At the PBEsol+D3(BJ) level, α-cristobalite silica (space group P4₁2₁2, tetragonal) shows an energy relative to the Ama2 structure of -5.32 meV/atom. At the DFT (PBEsol) level, orthorhombic ordered W₀.₅Mo₀.₅ (space group Cmmm, orthorhombic) (remark: doubtful: it includes the strain energy of another functional's geometry) shows an energy relative to the Ama2 structure of -90.55 meV/atom.